{"formula": "AgRhBa2N", "sg": "P4/mmm, no. 123", "xc": "GGA-PBEsol", "cell volume per atom [A^3/atom]": 24.3}
{"formula": "RhYBC", "sg": "P4/nmm, no. 129", "case": "neutral carbon-on-boron antisite, relative to the pure elements, supercell of 32 atoms", "xc": "HSE", "remark": "doubtful: it includes the strain energy of another functional's geometry", "defect formation enthalpy ΔHf [eV]": 0.74}
{"formula": "GaNiSc2", "sg": "P4/mmm, no. 123", "case": "(110) slab, d_slab = 6.8 Å", "xc": "PET-OMat-S (machine-learned potential)", "surface energy [J/m²]": 1.22}
{"formula": "ZrNiSi", "sg": "P63mc", "xc": "HSE", "DOS near EF (about ±0.2 eV) [states/eV per atom]": 0.197}
{"formula": "Pt6Y2Si", "sg": "C2/m, no. 12", "case": "(110) slab, d_slab = 9.5 Å", "xc": "GGA-PBEsol", "surface energy [J/m²]": 1.99}
{"formula": "GaNi2V", "sg": "I4/mmm, no. 139", "case": "(100) slab, d_slab = 5.9 Å", "xc": "HSE", "computed band gap [eV]": 0.00}
{"formula": "Au2Ba4O", "sg": "I4/mmm, no. 139", "xc": "HSE", "DOS near EF (about ±0.4 eV) [states/eV per atom]": 0.611}
{"formula": "Zn7Ta", "sg": "Fm-3m, no. 225", "case": "neutral tantalum-on-zinc antisite (next to 12 Zn), supercell of 32 atoms", "xc": "r2SCAN+rVV10", "DOS near EF (about ±0.4 eV) [states/eV per atom]": 0.260}
{"formula": "ordered ZrSiTe0.5Se0.5", "sg": "P4mm, no. 99", "case": "indium dopant on a silicon site, site fraction 1/8", "xc": "optB88-vdW", "remark": "doubtful: it includes the strain energy of another functional's geometry", "energy of substitution [eV]": 1.37}
{"formula": "Bi2Si3O9", "sg": "P63/m, no. 176", "case": "mercury dopant on a bismuth site, site fraction 1/4", "xc": "GGA-PBEsol", "energy of substitution [eV]": 4.58}
{"formula": "In4NiPd", "sg": "Fmmm, no. 69", "case": "zinc dopant on an indium site, site fraction 1/16", "xc": "GGA-PBEsol", "DOS near EF (about ±0.4 eV) [states/eV per atom]": 0.447}
{"formula": "Ag2In3", "sg": "C2/m", "xc": "GGA-PBEsol", "bulk modulus B [GPa]": 64}
{"formula": "TiPt3Si6", "sg": "P3m1", "case": "(11-20) surface, 3.8 Å film", "xc": "GGA-PBEsol", "surface energy [J/m²]": 1.44}
{"formula": "Al2Cu4Ag", "case": "(100)-cut slab, roughly 8 angstroms thick, using the ordered phase's crystallographic axes", "xc": "r²SCAN", "computed band gap [eV]": 0.00}
{"formula": "ReMoS4", "case": "neutral molybdenum-on-rhenium antisite (site 2 of 2) in a sheet, relative to the pure elements, supercell of 36 atoms", "xc": "r2SCAN+SOC", "remark": "doubtful: it includes the strain energy of another functional's geometry", "defect formation enthalpy ΔHf [eV]": -1.33}
{"formula": "GaMo2C MAX phase", "case": "zinc dopant on a gallium site, site fraction 1/8", "xc": "r2SCAN+SOC", "energy of substitution [eV]": 0.33}
{"formula": "In2Ca2S5", "sg": "P-3m1, no. 164", "case": "2D sheet, 1L nanosheet", "xc": "PET-OMAD-S+D3(BJ) (machine-learned potential)", "formation energy per atom [eV per atom]": -1.35}
{"formula": "Al2In2N3P", "sg": "Pm, no. 6", "case": "neutral indium-on-phosphorus antisite (next to 2 Al and 2 In), supercell of 32 atoms", "xc": "r²SCAN", "computed energy gap between occupied and unoccupied states [eV]": 0.000}
{"formula": "Y3PBi2", "sg": "P-3m1, no. 164", "case": "(10-10) slab, d_slab = 3.6 Å", "xc": "GGA-PBEsol", "remark": "doubtful", "vacuum work function [eV]": 3.98}
{"formula": "CaMgRuH6", "sg": "F-43m", "case": "Be substituting for Mg, 1 in 8", "xc": "GW (G0W0@r2SCAN)", "computed max. energy gap near EF [eV]": 3.904, "computed energy gap between occupied and unoccupied states [eV]": 3.904}
{"formula": "Ag2Pt2ScY", "sg": "Pm, no. 6", "xc": "HSE12+SOC", "computed band gap [eV]": 0.00}
{"formula": "GaAl4B5P8As2", "sg": "Cm, no. 8", "xc": "MACE-MPA-0 (machine-learned potential)", "GH [GPa]": 36.84, "modulus of elasticity (Hill average) [GPa]": 97.54, "maximum zone-centre phonon frequency ω_max of the modelled cell [cm-1]": 500.2, "mixing enthalpy with respect to R3m Al2Ga3P4As and R3m Al2B3P4As [meV atom⁻¹]": 67.90, "νH": 0.324, "empirical Vickers hardness estimate [GPa]": 5.563}
{"formula": "Ba2SiS4", "sg": "P21/m, no. 11", "case": "neutral barium-site vacancy (8-fold site), relative to the pure elements, supercell of 28 atoms", "xc": "AM05", "remark": "doubtful: it includes the strain energy of another functional's geometry", "defect formation enthalpy ΔHf [eV]": 7.07}
{"formula": "AlFe2Mn", "sg": "F-43m, no. 216", "case": "neutral iron-site vacancy (next to 4 Al and 4 Fe), relative to the pure elements, supercell of 32 atoms", "xc": "PET-OMat-S (machine-learned potential)", "defect formation enthalpy ΔHf [eV]": 1.53}
{"formula": "K2NiF4-type ZrBa2O4", "case": "gold dopant on a zirconium site, site fraction 1/5", "xc": "GGA-PBEsol", "energy of substitution [eV]": 10.86}
{"formula": "ZnBa2NAs", "sg": "P21/m, no. 11", "case": "(010) slab, d_slab = 4.1 Å", "xc": "r²SCAN", "conduction band minimum below the vacuum level [eV]": 1.24}
{"formula": "YCaSe2", "sg": "R-3m, no. 166", "case": "chlorine dopant on a selenium site, site fraction 1/14", "xc": "r2SCAN-L", "DOS near EF (about ±0.4 eV) [states/eV per atom]": 0.393}
{"formula": "α-TeVO4", "sg": "P21/c", "case": "(001) surface, 12.1 Å film", "xc": "HSE12", "highest spin magnetic moment among all atomic sites [μ_B]": 0.838}
{"formula": "ordered Hf0.75Zr0.25Se1.5Te0.5", "sg": "Cm, no. 8", "case": "2D sheet, 2 layers thick", "xc": "HISS+SOC", "computed band gap [eV]": 0.61}
{"formula": "SnZrS2Te2", "case": "2D sheet", "xc": "r²SCAN", "remark": "doubtful", "vacuum work function [eV]": 5.61}
{"formula": "TaTiSr2O6", "sg": "Fm-3m, no. 225", "xc": "DFT-LDA", "DOS near EF (about ±0.4 eV) [states/eV per atom]": 0.195}
{"formula": "MgAu2Ga", "sg": "P63/mmc", "case": "Al substituting for Ga, 1 in 8", "xc": "HSE", "energy of substitution [eV]": -0.35}